First-principles data

Within PBEsol, CdZn5S4Se2 (space group P3m1) (+2.25% shear strain between [11-20] and [1-100]) (remark: without LO-TO splitting) is found to have a highest phonon wavenumber at q = 0 (without LO–TO splitting) of 332 cm-1. Within MACE-MPA-0 (machine-learned potential), Ru₂AlSi₂ (space group P3̄m1, trigonal) (on the lattice of Co2AlSi2) (remark: without LO-TO splitting) is found to have a highest phonon wavenumber at q = 0 (without LO–TO splitting) of 571 cm-1. SrAg₂SiSTe₃ (space group Cm, monoclinic) (on the lattice of BaAg2SiSTe3) was studied in PBEsol (remark: without LO-TO splitting), where its highest phonon wavenumber at q = 0 (without LO–TO splitting) equals 482 cm-1. Within HSE06, HfZrAu2 (space group P4mm) (remark: without LO-TO splitting) is found to have a highest phonon wavenumber at q = 0 (without LO–TO splitting) of 203 cm-1. Within PBEsol, Ba₂Sc₂O₅ (space group P4/mmm, tetragonal) (remark: without LO-TO splitting) is found to have a highest phonon wavenumber at q = 0 (without LO–TO splitting) of 739 cm-1. Within LDA, Cu₂InAlSe₄ (space group I4̄, tetragonal) (+1.5% biaxial strain in the (001) plane) (remark: without LO-TO splitting) is found to have a highest phonon wavenumber at q = 0 (without LO–TO splitting) of 342 cm-1. LuTiAl₆ (space group P6̄m2, hexagonal) was studied in PET-OMat-S (machine-learned potential) (remark: without LO-TO splitting), where its highest phonon wavenumber at q = 0 (without LO–TO splitting) equals 310 cm-1. MgAg₂Al₂ (space group C2/m, monoclinic) was studied in PET-OMat-S (machine-learned potential) (remark: without LO-TO splitting), where its highest phonon wavenumber at q = 0 (without LO–TO splitting) equals 338 cm-1. Be₄Si₃CN₈ (space group C2, monoclinic) (-2.4% uniaxial strain along [001]) was studied in r2SCAN (remark: without LO-TO splitting), where its highest phonon wavenumber at q = 0 (without LO–TO splitting) equals 1073 cm-1. Within MACE-MPA-0 (machine-learned potential), Ta₃Ru₄Cu (space group Pmmm, orthorhombic) (+3% uniaxial strain along [001]) (remark: without LO-TO splitting) is found to have a highest phonon wavenumber at q = 0 (without LO–TO splitting) of 220 cm-1. MgRh₅ (space group P6̄2m, hexagonal) (-1% biaxial strain in the (0001) plane) was studied in PBEsol (remark: without LO-TO splitting), where its highest phonon wavenumber at q = 0 (without LO–TO splitting) equals 336 cm-1. Within r2SCAN, Ba₃NF₃ (space group Pm3̄m, cubic) (remark: without LO-TO splitting) is found to have a highest phonon wavenumber at q = 0 (without LO–TO splitting) of 180 cm-1. MnFeAl₂ (space group Fm3̄m, cubic) was studied in r2SCAN (remark: without LO-TO splitting), where its highest phonon wavenumber at q = 0 (without LO–TO splitting) equals 324 cm-1. Within SOGGA, L12 trinickel aluminide (+1.2% biaxial strain in the (110) plane) (remark: without LO-TO splitting) is found to have a highest phonon wavenumber at q = 0 (without LO–TO splitting) of 351 cm-1. Within r2SCAN, Cd₃Hg₂S₄Te (space group Imm2, orthorhombic) (-1.5% biaxial strain in the (100) plane) (remark: without LO-TO splitting) is found to have a highest phonon wavenumber at q = 0 (without LO–TO splitting) of 274 cm-1. WAu₆Sn (space group P4/mmm, tetragonal) was studied in PBEsol (remark: without LO-TO splitting), where its highest phonon wavenumber at q = 0 (without LO–TO splitting) equals 145 cm-1. Within CHGNet 0.3.0+D3(BJ) (machine-learned potential), SrBi₂O₄ (space group R3̄m, rhombohedral) (+1.5% uniaxial strain along [11-20]) (remark: without LO-TO splitting) is found to have a highest phonon wavenumber at q = 0 (without LO–TO splitting) of 628 cm-1. Within r2SCAN, ZnHgS₂ (space group P3m1, trigonal) (remark: without LO-TO splitting) is found to have a highest phonon wavenumber at q = 0 (without LO–TO splitting) of 335 cm-1. Cd₇S₆Se (space group R3m, rhombohedral) was studied in Stillinger-Weber (force field) (remark: without LO-TO splitting), where its highest phonon wavenumber at q = 0 (without LO–TO splitting) equals 379 cm-1. NiAs-type PtSn was studied in r2SCAN (remark: without LO-TO splitting), where its highest phonon wavenumber at q = 0 (without LO–TO splitting) equals 187 cm-1. AuAgBi₄ (space group P4/mmm, tetragonal) was studied in r2SCAN (remark: without LO-TO splitting), where its highest phonon wavenumber at q = 0 (without LO–TO splitting) equals 98 cm-1. Within r2SCAN, SnSi₃ (space group P3m1, trigonal) (remark: without LO-TO splitting) is found to have a highest phonon wavenumber at q = 0 (without LO–TO splitting) of 467 cm-1. Within PET-OMAD-S (machine-learned potential), CsHSe (space group R3m, rhombohedral) (remark: without LO-TO splitting) is found to have a highest phonon wavenumber at q = 0 (without LO–TO splitting) of 2276 cm-1. Within PBEsol, Mg₂TeH₂ (space group I4/mmm, tetragonal) (remark: without LO-TO splitting) is found to have a highest phonon wavenumber at q = 0 (without LO–TO splitting) of 1065 cm-1. Pb₂Zn₂SSe₃ (space group R3m, rhombohedral) was studied in PBEsol (remark: without LO-TO splitting), where its highest phonon wavenumber at q = 0 (without LO–TO splitting) equals 247 cm-1. Within PET-OMat-S+D3(BJ) (machine-learned potential), LiCuGa₂Se₂S₂ (space group C2, monoclinic) (-1.2% biaxial strain in the (010) plane) (remark: without LO-TO splitting) is found to have a highest phonon wavenumber at q = 0 (without LO–TO splitting) of 449 cm-1. Within CHGNet 0.3.0 (machine-learned potential), Al₄AsS₃ (space group I4/mmm, tetragonal) (+1.2% uniaxial strain along [001]) (remark: without LO-TO splitting) is found to have a highest phonon wavenumber at q = 0 (without LO–TO splitting) of 303 cm-1. Ba₂Cu (space group I4/mmm, tetragonal) (on the lattice of Ba2Ag) was studied in r2SCAN (remark: without LO-TO splitting), where its highest phonon wavenumber at q = 0 (without LO–TO splitting) equals 92 cm-1. BaMgSi₃ (space group I4̄m2, tetragonal) was studied in HISS (remark: without LO-TO splitting), where its highest phonon wavenumber at q = 0 (without LO–TO splitting) equals 341 cm-1. Within PBEsol, Ag₂UO₄ (space group I4/mmm, tetragonal) (remark: doubtful: two programs disagree under PBEsol; without LO-TO splitting) is found to have a highest phonon wavenumber at q = 0 (without LO–TO splitting) of 717 cm-1. Within HSE06, Ba₂Zn₂BiSbF₂ (space group P4mm, tetragonal) (remark: without LO-TO splitting) is found to have a highest phonon wavenumber at q = 0 (without LO–TO splitting) of 232 cm-1. bismuth oxyselenide (Bi₂O₂Se) (space group I4/mmm, tetragonal) was studied in r2SCAN (remark: without LO-TO splitting), where its highest phonon wavenumber at q = 0 (without LO–TO splitting) equals 434 cm-1.